With DFT-LDA, we obtain for CoPt2Ni2Si4 in P3m1 (+1% uniaxial strain along [0001]) a density of states within about 0.2 eV of the Fermi level of 0.486 states/eV per atom, an energy relative to the unstrained cell of 0.830 meV/atom and a uniaxial stress, positive in tension of 1.951 GPa.
Calculations on ZrTi3Si2Ge2 in Pmm2 with BLYP yield a density of states within about 0.2 eV of the Fermi level of 0.487 states/eV per atom.
Calculations on rocksalt vanadium nitride in Fm-3m with r2SCAN meta-GGA yield a density of states within about 0.2 eV of the Fermi level of 0.847 states/eV per atom and a mean Fermi velocity of 4.343 10⁵ m/s.
With r2SCAN meta-GGA, we obtain for B2 ruthenium aluminide in Pm-3m (at 12 GPa) a density of states within about 0.2 eV of the Fermi level of 0.706 states/eV per atom, a mean Fermi velocity of 6.149 10⁵ m/s and a melting point of 3192 K. Measurements on RuAl (Pm-3m) at ambient pressure find a melting point of 2000 °C (congruent, approximate).